Crystal  Space group  Case  Theory  Remark  γ_surf [J/m^2]
orthorhombic SnPb4Se2Te3  Imm2  (010) face, 6.3 Å thick layer  DFT-LDA  doubtful: it includes the strain energy of another functional's geometry  0.20
Sc5GeSe5  C2/m  (100) surface, 11.4 Å film  r²SCAN+SOC  doubtful: it includes the strain energy of another functional's geometry  1.31
tetragonal Al5Cu3NiCo  P4mm  (110) face, 4.1 Å thick layer  DFT (PBEsol)  -  1.56
rhombohedral Ni4Pd2Co  R3m  (11-20) face, 5.1 Å thick layer  EAM (force field)  -  1.84
rhombohedral Ni2RhBa2  R-3m  (11-20) face, 6.3 Å thick layer  SevenNet-0 (machine-learned potential)  -  0.70
rhombohedral CuAgCo2  R-3m  (11-20) face, 7.7 Å thick layer  PET-OMat-S (machine-learned potential)  -  1.28
cubic AlAuScLi  F-43m  (110) face, 9.0 Å thick layer  r2SCAN meta-GGA  -  1.35
Au3Sn4  C2/m  (100) surface, 11.3 Å film  DFT (PBEsol)  -  0.81
MgCd4Te5  R3m  (11-20) surface, 4.6 Å film  HSE06 hybrid DFT  -  0.21
MnFe2PdNi2  P4/mmm  (110) surface, 3.7 Å film  DFT (PBEsol)  -  2.29
TaRu2  I41/amd  (001) surface, 6.0 Å film  r²SCAN+SOC  doubtful: it includes the strain energy of another functional's geometry  2.93
Hf2Nb2C3  C2/m  (001) surface, 5.3 Å film  HSE06 hybrid DFT  doubtful: it includes the strain energy of another functional's geometry  2.53